Computed values

| Crystal | Symmetry | System | Functional | Remark | Result |
|---|---|---|---|---|---|
| monoclinic Cu2ZnSiSeSTe2 | Cm | - | PBEsol | doubtful: the gap is so narrow that the bands may be crossed or inverted | calculated smallest direct gap 0.152 eV |
| tetragonal SrPdZn3 | I4mm | - | PET-OMat-S (machine-learned potential) | - | compression modulus 54 GPa |
| orthorhombic Ta2NbW3 | Cmmm | - | HSE06 | - | D(E) averaged from about 0.2 eV below to about 0.2 eV above E_F 0.671 states/eV per atom |
| cubic ordered Sr0.25Ca0.75O | P-43m | - | HSE06 | doubtful: it includes the strain energy of another functional's geometry | mixing enthalpy with respect to F-43m CaO and F-43m SrO 11.04 meV per atom |
| monoclinic InAlSe2Te | Cm | +0.8% isotropic strain within the (001) plane | r2SCAN+D3(BJ) | - | longest Te–X distance (X = first-shell neighbor) 2.863 Å; strain perpendicular to the (001) plane -0.513 % |
| monoclinic CaZrF6 (calcium hexafluorozirconate) | C2/m | at the lattice parameters of CaTiF6 | PBEsol | - | mean nearest-neighbour distance 2.027 Å; average Zr-site bond length (6 nearest neighbors) 2.002 Å |
| tetragonal RbCsTe | P4/nmm | - | PBEsol | - | compression modulus 11 GPa |
| tetragonal AgMnCdAlO4 | I-4 | - | PBEsol | - | D(E) averaged from about 0.4 eV below to about 0.4 eV above E_F 0.383 states/eV per atom; spin polarization near E_F 93.69 %; Voigt–Reuss–Hill shear modulus 14.99 GPa; VRH Young's modulus 43.17 GPa; maximum phonon frequency at Γ (simulation cell) 687.6 cm-1; largest local spin magnetic moment μ_spin 3.963 Bohr magnetons |
| rhombohedral ordered Ti1.5Zr1.5Au | R32 | at the lattice parameters of Ti3Nb3Au2 | r2SCAN | - | mean nearest-neighbour distance 2.643 Å; average Zr-site bond length (14 nearest neighbors) 2.999 Å |
| MgAg2SiSe4 | I-42m | +1.5% uniaxial strain along [001] | HSE06 | - | lowest ω_opt(Γ) (< 0 if imaginary) 43.75 cm-1 |
| monoclinic RbNaMgO2 | C2/c | 10 GPa | LDA | - | atomic volume 13.5 Å³ per atom |
| MgZr3Zn2NiAl2 | Amm2 | - | PBEsol | - | D(E) averaged from about 0.2 eV below to about 0.2 eV above E_F 0.352 states/eV per atom; Voigt–Reuss–Hill shear modulus 72.59 GPa; VRH Young's modulus 180.4 GPa; ν (Hill average) 0.243; isotropic aggregate V_P 6.018 km/s; transverse sound velocity v_t of the polycrystalline aggregate 3.508 km/s |
| SrTiF5 | C2/c | at 6 GPa | r2SCAN+D3(BJ) | - | largest local spin magnetic moment μ_spin 0.741 Bohr magnetons |
| orthorhombic ZrNbV2N4 | Pmm2 | - | PBEsol | - | compression modulus 316 GPa |
| trigonal Pt9Al2Ga | P-3m1 | - | HSE06 | - | D(E) averaged from about 0.4 eV below to about 0.4 eV above E_F 0.478 states/eV per atom |
| orthorhombic Y2Au2Sn | Immm | at the lattice parameters of Y2Pt2Sn | HSE06 | - | calculated band gap 0.00 eV |